Simulation summary

| crystal | system | theory | remark | initial-state oxygen 1s core-electron binding energy minus its mean value in the film without defects [eV] | defect-induced initial-state shift in the O 1s binding energy of the same atom [eV] |
|---|---|---|---|---|---|
| amorphous InGaZnO4 of low density (5.53 g/cm³) | O atom (of a hydroxyl; neighbours In at 2.20 Å (which has 4 O), In at 2.38 Å (6 O), In at 2.50 Å (5 O); H at 0.982 Å; 0.98 Å from the defect) at interstitial H (charge -1; as a hydroxyl; nearest metals Ga at 2.4 Å, In at 2.6 Å, In at 2.8 Å, Ga at 2.8 Å and In at 2.8 Å) | DFT (r2SCAN) | not checked against measurements; a learned potential made the glass; the structure isn't a minimum in HSE06; metals trap two of the electrons, and in HSE06 such forms are almost never as stable as charge +1; includes a lasting rearrangement of the glass; without the cell's charged background, about 0.2 eV higher per unit of positive charge; with the core hole its sign may differ | 0.20 | 0.15 |